First-principles data

The (110) surface of CsCl-type MgRh [Pm-3m] (8.8 Å film) was studied in rVV10 (remark: doubtful: it includes the strain energy of another functional's geometry), where its surface energy γ equals 1.70 J/m^2.

a Mg3P2(111) slab [Pn-3m, no. 224] (6.9 Å film) was studied in revPBE+D3 (remark: doubtful: it includes the strain energy of another functional's geometry), where its surface energy γ equals 0.67 J/m^2.